Computed values

crystal	symmetry	case	functional	remark	Bader charge on Ba for defect charge state q = +1 [e]
cubic GaAl₃P₄	P4̄3m	barium substituting for gallium, chemically ordered alloy	r²SCAN	this charge state isn't settled	1.30